* LaSbS [P4/nmm]: PET-MAD-S 1.6 (machine-learned potential) Voigt–Reuss–Hill shear modulus 38.65 GPa, Hill-averaged Young's modulus 98.14 GPa, maximum zone-centre phonon frequency ω_max of the modelled cell 219.6 cm-1, isotropic Poisson ratio (VRH) 0.270, longitudinal wave velocity of the polycrystalline aggregate 4.491 km s⁻¹, isotropic aggregate V_S 2.522 km s⁻¹
* HfSnO4 [Cmmm]: DFT-PBEsol Voigt–Reuss–Hill shear modulus 97.05 GPa, Hill-averaged Young's modulus 252.1 GPa, isotropic Poisson ratio (VRH) 0.299, longitudinal wave velocity of the polycrystalline aggregate 6.451 km s⁻¹, isotropic aggregate V_S 3.457 km s⁻¹